Calculated properties

Q: What does r²SCAN+rVV10 give for CaPbWO6 in #149?
A: The energy of formation is -2.13 eV per atom.